{"formula": "ZnAsP", "sg": "No. 24", "xc": "r²SCAN", "net magnetic moment [μB per atom]": 0.00}
{"formula": "HfVF₆", "sg": "No. 225", "xc": "HSE", "net magnetic moment [μB per atom]": 0.00}
{"formula": "Ti₄SiC₃", "sg": "No. 194", "xc": "r²SCAN", "net magnetic moment [μB per atom]": 0.00}
{"formula": "SiBrCl₂", "sg": "No. 14", "xc": "rev-vdW-DF2", "net magnetic moment [μB per atom]": 0.00}
{"formula": "Ti₂V₂O₇", "sg": "No. 12", "xc": "r2SCAN+U", "net magnetic moment [μB per atom]": 0.00}
{"formula": "orthorhombic CsMgH₃", "xc": "r²SCAN", "net magnetic moment [μB per atom]": 0.00}
{"formula": "TaNb₂B₆", "sg": "No. 191", "xc": "r²SCAN", "net magnetic moment [μB per atom]": 0.00}
{"formula": "NdFe₁₂B₆", "sg": "No. 166", "xc": "r²SCAN", "remark": "4f moments left out", "net magnetic moment [μB per atom]": 1.36, "experimental value": "saturation moment per atom = 1.04 μB (SrNi12B6 type, metastable hexagonal phase)"}
{"formula": "Ag₂PdO₂", "sg": "No. 71", "xc": "HSEsol", "net magnetic moment [μB per atom]": 0.00}
{"formula": "SiC₄H₈Br₄", "sg": "No. 114", "xc": "r²SCAN", "net magnetic moment [μB per atom]": 0.00}
{"formula": "(CH₆N₃)(C₃H₂O₅N₅)·H₂O", "sg": "No. 2", "xc": "r2SCAN+rVV10", "net magnetic moment [μB per atom]": 0.00}
{"formula": "Zr₆FeGa₂", "sg": "No. 189", "xc": "r²SCAN", "net magnetic moment [μB per atom]": 0.00}